DFT results

compound & space group & functional & N$_{v}$ at 300 K [cm⁻³] & energy separation to the next valence band of the same spin [eV] & separation of the valence-band edges of the two spin channels [eV] \\
\hline
K$_{2}$Mn$_{3}$(SO$_{4}$)$_{3}$(OH)$_{2}$·2H$_{2}$O & Cmc2$_{1}$, orthorhombic & r2SCAN+U & 8.9e+20 & 0.00 & 0.05 \\